Calculated properties

Calculations on Ba4CuO4 [P4/nmm] with r2SCAN yield a volume of 20.3 Å^3/atom. With r2SCAN+rVV10, we obtain for WCu3As4 [Cm] a volume of 16.6 Å^3/atom. Calculations on Y5AsP3 [R3m] with HSE06 yield a volume of 24.9 Å^3/atom. With r2SCAN, we obtain for W2Ga5 [P4/mbm] (no spin) a volume of 15.9 Å^3/atom.